At the r²SCAN+rVV10 level, amorphous Ta74Si18Ge8 oxide (remark: a learned potential made the glass) shows a mass density of 6.251 g/cm^3, a Young's modulus E of 85.049 GPa, a ⟨CN_cation⟩ of 5.180, an average nearest-neighbor bond length of 1.890 angstrom and an energy of formation from the elements of -2.905 eV atom⁻¹.
At the r²SCAN with HSE06's shift level, MgO–Ta<sub>2</sub>O<sub>5</sub>–HfO<sub>2</sub>–Al<sub>2</sub>O<sub>3</sub> glass (36.8 mol% MgO, 17.1 mol% Ta<sub>2</sub>O<sub>5</sub>, 31.6 mol% HfO<sub>2</sub>, 14.5 mol% Al<sub>2</sub>O<sub>3</sub>) (remark: a learned potential made the glass) shows a theoretical Tauc band gap of 5.054 eV and an optical constant n at 633 nm of 1.964.